Calculated properties

Formula & Symmetry & System & Functional & Remark & Defect formation energy [eV] \\
\hline
Zr$_3$Cr$_8$Al & P3m1, no. 156 & neutral Al$_{Cr}$ (site 1 of 4), 36-atom cell, chemical potentials of the pure elements & mBEEF & doubtful: it includes the strain energy of another functional's geometry & -1.0 \\
CuCd$_6$InO$_8$ & P$\bar{4}$2m, no. 111 & neutral V$_{Cd}$ (site 3 of 3), 32-atom cell, chemical potentials of the pure elements & hybrid DFT (HSE06) & doubtful: it includes the strain energy of another functional's geometry & 1.9 \\
Zr$_2$VSe$_6$ & - & neutral vanadium antisite on the zirconium site in a sheet, 36-atom cell, chemical potentials of the pure elements & MACE-MPA-0 (machine-learned potential) & - & 2.1 \\
HgNO3I & Pnma & neutral Cu interstitial, 48-atom cell, from the pure elements & vdW-DF2 & doubtful: it includes the strain energy of another functional's geometry & 1.3 \\
Ta$_3$WS$_6$Se$_2$ & Imm2, no. 44 & neutral V$_{Se}$, 24-atom cell, chemical potentials of the pure elements & PET-OMAD-S (machine-learned potential) & doubtful: it includes the strain energy of another functional's geometry & 2.6 \\
Ba$_3$Al$_2$Sn$_3$ & P2$_1$/m, no. 11 & neutral V$_{Ba}$ (12-fold site), 32-atom cell, chemical potentials of the pure elements & DFT (PBEsol) & - & 2.4 \\
MgCd$_4$HgS$_6$ & Cm, no. 8 & neutral Hg$_{Cd}$ (site 2 of 4), 36-atom cell, chemical potentials of the pure elements & DFT (PBEsol) & - & 0.9 \\
Ag$_5$Ge$_2$O$_6$ & P$\bar{3}$1m, no. 162 & neutral V$_{Ag}$ (10-fold site), 39-atom cell, chemical potentials of the pure elements & AM05 & doubtful: it includes the strain energy of another functional's geometry & -0.3 \\
V$_2$Ir$_9$Cu & P4/mmm, no. 123 & neutral vanadium antisite on the copper site, 48-atom cell, chemical potentials of the pure elements & DFT (PBEsol) & - & -2.5 \\
Pt$_3$GaO$_8$ & R$\bar{3}$m, no. 166 & neutral Ga$_{i}$, 24-atom cell, chemical potentials of the pure elements & GAM & doubtful: it includes the strain energy of another functional's geometry & -2.1 \\
Ga$_8$P$_3$As$_2$Sb$_3$ & P3m1, no. 156 & neutral V$_{Ga}$ (next to 4 P), 48-atom cell, chemical potentials of the pure elements & OFR2 & doubtful: it includes the strain energy of another functional's geometry & 3.9 \\
sodium metagermanate (Na$_2$GeO$_3$) & Cm, no. 8 & neutral O$_{i}$, 36-atom cell, chemical potentials of the pure elements & r2SCAN+rVV10 & doubtful: it includes the strain energy of another functional's geometry & 1.4 \\
Pt$_5$Pd & P4/mmm, no. 123 & neutral B$_{i}$, supercell of 24 atoms, under platinum-rich conditions & DFT (r2SCAN) & - & -0.5 \\
In$_4$Al$_4$As$_3$Sb$_5$ & Cm, no. 8 & neutral V$_{Al}$ (next to 2 As and 2 Sb), 32-atom cell, chemical potentials of the pure elements & DFT (r2SCAN) & - & 3.1 \\
WIr$_7$ & Fm$\bar{3}$m, no. 225 & neutral V$_{W}$, supercell of 32 atoms, under iridium-rich conditions & OFR2 & doubtful: it includes the strain energy of another functional's geometry & 1.0 \\
In$_5$Sn$_2$ & C2/m, no. 12 & neutral H$_{i}$, supercell of 28 atoms, under indium-rich conditions & r2SCAN+SOC & doubtful: it includes the strain energy of another functional's geometry & 0.7 \\
MnRuIrGa & R3m, no. 160 & neutral Ru$_{Ga}$, 32-atom cell, chemical potentials of the pure elements & SevenNet-0 (machine-learned potential) & doubtful & 1.8 \\
aluminum orthoniobate (AlNbO$_4$) & F$\bar{4}$3m, no. 216 & neutral V$_{Nb}$, 24-atom cell, chemical potentials of the pure elements & DFT (r2SCAN) & - & 20.3 \\
Ba$_2$RhIr$_3$Sn$_4$ & P$\bar{4}$m2, no. 115 & neutral V$_{Ba}$, 30-atom cell, chemical potentials of the pure elements & r2SCAN+SOC & doubtful: it includes the strain energy of another functional's geometry & 3.7 \\
Al8P7As & Pm & neutral H interstitial, 32-atom cell, from the pure elements & DFT (r2SCAN) & doubtful & 2.1 \\
Y3IrPd2Al3 & P31m & neutral Y-on-Al antisite, 27-atom cell, from the pure elements & MACE-MPA-0 (machine-learned potential) & - & 1.0 \\
Cu$_2$HgBr$_3$I & P1, no. 1 & neutral Br$_{I}$, 35-atom cell, chemical potentials of the pure elements & hybrid DFT (HSE06) & doubtful: it includes the strain energy of another functional's geometry & -0.2 \\
Pd$_3$Bi$_2$S$_2$ & I2$_1$3, no. 199 & neutral V$_{Pd}$, 28-atom cell, chemical potentials of the pure elements & DFT-LDA & doubtful: it includes the strain energy of another functional's geometry & 1.4 \\
Cd$_3$HgSe$_4$ & Pmc2$_1$, no. 26 & neutral Hg$_{i}$, 32-atom cell, chemical potentials of the pure elements & vdW-DF3-opt2 & doubtful: it includes the strain energy of another functional's geometry & 1.3 \\
Mo$_3$Ag & Cmmm, no. 65 & neutral Ag$_{Mo}$ (8-fold site), supercell of 36 atoms, under molybdenum-rich conditions & DFT (r2SCAN) & doubtful & 1.2 \\
Cs$_2$MnF$_2$Cl$_4$ & I4/mmm, no. 139 & neutral V$_{F}$, 36-atom cell, chemical potentials of the pure elements & r2SCAN+rVV10 & doubtful: it includes the strain energy of another functional's geometry & 3.0 \\
RbK4CuO2Se & P4/mmm & neutral Rb vacancy, 36-atom cell, from the pure elements & MACE-MPA-0 (machine-learned potential) & - & 0.6 \\
MnAgZn & P4/nmm, no. 129 & neutral V$_{Zn}$, 24-atom cell, chemical potentials of the pure elements & vdW-DF2 & doubtful: it includes the strain energy of another functional's geometry & 4.0 \\
Hf$_{10}$Ge$_7$ & P$\bar{3}$1m, no. 162 & neutral V$_{Hf}$ (site 3 of 3), supercell of 34 atoms, under germanium-rich conditions & DFT (r2SCAN) & - & 1.8 \\
Ga$_7$P$_2$As$_2$Sb$_3$ & Cm, no. 8 & neutral Ga$_{As}$ (site 1 of 2), 42-atom cell, chemical potentials of the pure elements & MACE-MPA-0 (machine-learned potential) & - & 1.1 \\
In$_2$Ga$_2$Al$_3$As$_7$ & Cm, no. 8 & neutral Ga$_{Al}$ (site 3 of 3), 56-atom cell, chemical potentials of the pure elements & vdW-DF3-opt1 & doubtful: it includes the strain energy of another functional's geometry & 0.4 \\
Hf$_2$AsP & P6$_3$/mmc, no. 194 & neutral As$_{P}$, 32-atom cell, chemical potentials of the pure elements & SOGGA11 & - & 0.7 \\